Computed values

According to DFT (LDA), polar orthorhombic (Pca21) HfO₂ with Be on 6.25% of the cation sites and compensating vacancies on 3.12% of the O sites (stress-free, one quasi-random Hf30Be2O62 cell, uniform polarization reversal with oxygen crossing the cation planes, through Pbcm) (remark: the same calculation in r2SCAN+rVV10 missed its lab check; real films switch at far lower fields) has an intrinsic switching field from the maximum slope of the energy path, forward of 23.4 MV/cm and an intrinsic coercive field from max. dE/dP along the path, backward switching of 15.2 MV/cm.

According to DFT (r2SCAN), polar orthorhombic (Pca21) Hf0.5Zr0.5O2 ((001) film at +2% biaxial strain, one quasi-random Hf16Zr16O64 cell, uniform polarization reversal with oxygen crossing the cation planes, through Pbcm) (remark: the same calculation in r2SCAN+rVV10 missed its lab check; real films switch at far lower fields) has an intrinsic switching field from the maximum slope of the energy path, forward of 16.2 MV/cm and an intrinsic coercive field from max. dE/dP along the path, backward switching of 16.2 MV/cm.

According to DFT (PBEsol), wurtzite AlN with 12.5% Mg and 12.5% Si on the cation sublattice (stress-free, one quasi-random Al36Mg6Si6N48 cell, uniform polarization reversal through the layered hexagonal structure) (remark: the same calculation in r2SCAN+rVV10 missed its lab check; real films switch at far lower fields) has an intrinsic switching field from the maximum slope of the energy path, forward of 27.2 MV/cm and an intrinsic coercive field from max. dE/dP along the path, backward switching of 27.7 MV/cm.

According to DFT (r2SCAN), polar orthorhombic (Pca21) ZrO₂ with Sr on 3.12% of the cation sites and compensating vacancies on 1.56% of the O sites ((001) film at -1% biaxial strain, one quasi-random Zr31SrO63 cell, uniform polarization reversal with the polar and spacer layers swapping roles) (remark: the same calculation in r2SCAN+rVV10 missed its lab check; real films switch at far lower fields) has an intrinsic switching field from the maximum slope of the energy path, forward of 8.9 MV/cm and an intrinsic coercive field from max. dE/dP along the path, backward switching of 7.1 MV/cm.

At the DFT (r2SCAN) level, wurtzite Ga0.75Sc0.25N with Al on 16.7% of the cation sites (stress-free, one quasi-random Ga28Sc12Al8N48 cell, uniform polarization reversal through the layered hexagonal structure) (remark: the same calculation in r2SCAN+rVV10 missed its lab check; real films switch at far lower fields) shows an intrinsic switching field from the maximum slope of the energy path, forward of 25.6 MV/cm and an intrinsic coercive field from max. dE/dP along the path, backward switching of 25.3 MV/cm.

At the r2SCAN+rVV10 level, wurtzite ZnO with Be on 4.17% of the cation sites (stress-free, one quasi-random Zn46Be2O48 cell, uniform polarization reversal through the layered hexagonal structure) (remark: this method missed its lab check; real films switch at far lower fields) shows an intrinsic switching field from the maximum slope of the energy path, forward of 20.3 MV/cm and an intrinsic coercive field from max. dE/dP along the path, backward switching of 20.3 MV/cm.

At the DFT (PBEsol) level, polar orthorhombic (Pca21) HfO₂ with Pb on 6.25% of the cation sites and compensating vacancies on 3.12% of the O sites (stress-free, one quasi-random Hf30Pb2O62 cell, uniform polarization reversal through the tetragonal structure) (remark: the same calculation in r2SCAN+rVV10 missed its lab check; the tetragonal structure is distorted; real films switch at far lower fields) shows an intrinsic switching field from the maximum slope of the energy path, forward of 20.9 MV/cm and an intrinsic coercive field from max. dE/dP along the path, backward switching of 14.7 MV/cm.

According to DFT (LDA), polar orthorhombic (Pca21) Hf₀.₅Zr₀.₅O₂ with Ga on 6.25% of the cation sites and Ta on 6.25% of the cation sites (stress-free, one quasi-random Hf14Zr14Ga2Ta2O64 cell, uniform polarization reversal through the tetragonal structure) (remark: the same calculation in r2SCAN+rVV10 missed its lab check; real films switch at far lower fields) has an intrinsic switching field from the maximum slope of the energy path, forward of 10.2 MV/cm and an intrinsic coercive field from max. dE/dP along the path, backward switching of 10.9 MV/cm.

According to DFT (r2SCAN), Sc-doped wurtzite AlN with Sc on 16.7% of cation sites ((0001) film at -3% biaxial strain, one quasi-random Al40Sc8N48 cell, uniform polarization reversal through the layered hexagonal structure) (remark: the same calculation in r2SCAN+rVV10 missed its lab check; real films switch at far lower fields) has an intrinsic switching field from the maximum slope of the energy path, forward of 45.0 MV/cm and an intrinsic coercive field from max. dE/dP along the path, backward switching of 45.2 MV/cm.

According to DFT (r2SCAN), polar orthorhombic (Pca21) HfO₂ with Ca on 3.12% of the cation sites and compensating vacancies on 1.56% of the O sites ((111) film at -1% biaxial strain, one quasi-random Hf31CaO63 cell, uniform polarization reversal with the polar and spacer layers swapping roles) (remark: the same calculation in r2SCAN+rVV10 missed its lab check; real films switch at far lower fields) has an intrinsic switching field from the maximum slope of the energy path, forward of 14.2 MV/cm and an intrinsic coercive field from max. dE/dP along the path, backward switching of 12.5 MV/cm.

At the DFT (PBEsol) level, wurtzite AlN with 16.7% Ca and 8.33% V on the cation sublattice (stress-free, one quasi-random Al36Ca8V4N48 cell, uniform polarization reversal through the layered hexagonal structure) (remark: the same calculation in r2SCAN+rVV10 missed its lab check; real films switch at far lower fields) shows an intrinsic switching field from the maximum slope of the energy path, forward of 22.7 MV/cm and an intrinsic coercive field from max. dE/dP along the path, backward switching of 22.0 MV/cm.

At the r2SCAN+rVV10 level, polar orthorhombic (Pca21) ZrO₂ with Sc on 12.5% of the cation sites and Nb on 12.5% of the cation sites (stress-free, one quasi-random Zr24Sc4Nb4O64 cell, uniform polarization reversal through the tetragonal structure) (remark: this method missed its lab check; real films switch at far lower fields) shows an intrinsic switching field from the maximum slope of the energy path, forward of 9.1 MV/cm and an intrinsic coercive field from max. dE/dP along the path, backward switching of 10.0 MV/cm.